Calculated properties

Crystal  Space group  Method  Remark  Alloy formation enthalpy from the I-42d parent compounds Ga2SiO and Ga2GeO [meV/atom]
Ga4SiGeO2  C2, monoclinic  GAM  doubtful: it includes the strain energy of another functional's geometry  2.459